Calculated properties

r2SCAN+U predicts that a disordered solid solution of LaTi0.125Y0.875O3 [Pnma] has a net spin moment of 0.00 μB/atom.

r2SCAN meta-GGA predicts that Rb2CuV2O4(PO4)2 [P21/c] has a rms displacement along one axis at 298 K (Rb) of 0.149 Å, a rms displacement along one axis at 298 K (Cu) of 0.092 Å, a rms displacement along one axis at 298 K (V) of 0.093 Å, a rms displacement along one axis at 298 K (P) of 0.084 Å and a rms displacement along one axis at 298 K (O) of 0.122 Å.

r2SCAN meta-GGA gives Ni2IrSn [P4/mmm] a field gradient Vzz (Ir) of -17.4 ×10²¹ V/m² and a field gradient's asymmetry (Ir) of 0.00.

r2SCAN meta-GGA predicts that Mn3Cr3O8 [C2/m] has a Curie Weiss temperature of -232 K.

r2SCAN meta-GGA gives Mn2FeGe [F-43m] a lowest plasmon of 18.12 eV.

r2SCAN+rVV10 with HSE06 band edges predicts that the BPO4(100) [I-4]/BiSe2(10-1) [C2/m] interface has a valence offset (film less substrate) of -6.30 eV and a conduction offset (film less substrate) of 2.64 eV.

r2SCAN meta-GGA predicts that Dy2O3 (dysprosia) [Ia-3] (absolute temperature 600 K) has a lattice thermal conductivity of 6.2 W/(m K), an isotopically pure lattice thermal conductivity of 6.2 W/(m K), a lattice thermal conductivity in 100 nm grains of 3.9 W/(m K), a lattice thermal diffusivity of 2.4 mm²/s, an isochoric heat capacity of 2.63 MJ/(m³ K) and a heat capacity weighted anharmonic linewidth percent of frequency of 3.0.

r2SCAN+U predicts that argentojarosite (AgFe3(SO4)2(OH)6) (absolute temperature 300 K) has a lattice thermal conductivity within one 100 nm grain (a) of 1.2 W/(m K), a lattice thermal conductivity within one 100 nm grain (b) of 1.2 W/(m K) and a lattice thermal conductivity within one 100 nm grain (c) of 0.67 W/(m K).

r2SCAN meta-GGA predicts that VRh4Ge2 [R-3m] has a field gradient Vzz (V) of 8.60 ×10²¹ V/m², a field gradient's asymmetry (V) of 0.05, a quadrupole coupling size (V) of 10.8 MHz, a highest NQR line (V) of 2.32 MHz, a field gradient Vzz (Ge) of 0.76 ×10²¹ V/m² and a field gradient's asymmetry (Ge) of 0.03.

r2SCAN+rVV10 gives the Mössbauer hyperfine parameters of 121Sb in LaCeCu2Bi2Sb2 [P4mm] a mean isomer shift against InSb of 1.26 mm/s.

r2SCAN meta-GGA predicts that VPt6Zn [P4/mmm] has a Curie Weiss temperature of 244 K.

r2SCAN+SOC predicts that TlMnF6 [P-1] has an orbital moments (spins along [0.23 1 0.35], Mn) of -0.007 μB.

r2SCAN+SOC gives TaCo2Ir [I-4m2] an orbital moments (spins along c, Ta) of 0.001 μB, an orbital moments (spins along c, Ir) of 0.023 μB, an orbital moments (spins along a, Ta) of -0.003 μB and an orbital moments (spins along a, Ir) of 0.019 μB.

r2SCAN meta-GGA gives V2PtC [R-3m] a field gradient Vzz (Pt) of -1.41 ×10²¹ V/m² and a field gradient's asymmetry (Pt) of 0.00.

r2SCAN meta-GGA gives La5Ga2Te [I4/mcm] a universal anisotropy index of 0.46.

r2SCAN meta-GGA predicts that La7Pt2Te2 [Imm2] has a field gradient Vzz (Pt) of 27.5 ×10²¹ V/m² and a field gradient's asymmetry (Pt) of 0.43.

r2SCAN+rVV10 gives Mg2Ge(111) [Fm-3m] grown on Si(111) [Fd-3m] a work of separation of 1.35 J/m² and an interface dipole of -1.75 eV.

r2SCAN+rVV10 shifted to the HSE06 gap gives C17H16ClN3O2 [P-1] a Abbe number of 4.9.

r2SCAN meta-GGA predicts that V2AuGa [P4/nmm] has a field gradient Vzz (Au) of -5.86 ×10²¹ V/m², a field gradient's asymmetry (Au) of 0.00, a quadrupole coupling size (Au) of 77.5 MHz and a highest NQR line (Au) of 38.8 MHz.

r2SCAN+SOC predicts that Ni2RhAu [P4/mmm] has an orbital moments (spins along c, Rh) of 0.077 μB and an orbital moments (spins along a, Rh) of 0.075 μB.

r2SCAN with HSE06 band edges predicts that interstitial Si in chalcopyrite MgSiP2 [I-42d] (remark: further charges may be stable) has a transition level above valence band (+4/+2) of 0.43 eV and a transition level below conduction band (+4/+2) of 1.57 eV.

r2SCAN meta-GGA predicts that NiPd2Pt6 [C2/m] has a mean Bader charge (Ni) of 0.59 e, a mean Bader charge (Pd) of 0.11 e and a mean Bader charge (Pt) of -0.13 e.

GW (G0W0 from r2SCAN) predicts that AgCuIn2Te4 [I-4] has a computed band gap of 0.96 eV.

r2SCAN meta-GGA predicts that SrMg3Cu [Pm-3m] has a field gradient Vzz (Mg) of -2.83 ×10²¹ V/m², a field gradient's asymmetry (Mg) of 0.00, a quadrupole coupling size (Mg) of 13.6 MHz and a highest NQR line (Mg) of 4.08 MHz.